Simulation summary

| Formula | System | Theory | Remark | Hf 4f7/2 XPS peak position on a binding-energy scale zeroed at the adsorbate-free surface's vacuum level and calibrated with one measured line [eV] |
|---|---|---|---|---|
| HfO2(-111) (monoclinic, hydroxylated, 2.3 terminal OH nm⁻² + 2.3 bridging OH nm⁻²) | Hf atom (in C12H30HfN3; bonded to 3 N and C, and to 2 O of the surface) of the adsorbed product of the step O-H* + Hf(NEt2)4 → O-Hf(NEt2)3* + HNEt2, surface concentration Γ = 0.76 nm⁻² | HSE06 ΔSCF on r²SCAN+rVV10 geometries | its lab check passed, but had no case like this; its calibration, in a metal, may not carry over; the product may have lower forms; less sure for a transition metal in a compound | 20.66 |